[PBEsol] NiAgAl4 (space group P4/mmm) (remark: without LO-TO splitting): highest zone-center phonon = 324 cm-1